Compound  System  Method  Incipient Al–N bond distance [Å]  BO_Mayer(Al–N) of the forming bond
transition state of the gas-phase ligand exchange Ti(N(CH3)2)3Cp + AlCl3 → Ti(N(CH3)2)2CpCl + Al(N(CH3)2)Cl2  singlet reaction channel  ωB97X-D3(BJ)  1.82  0.94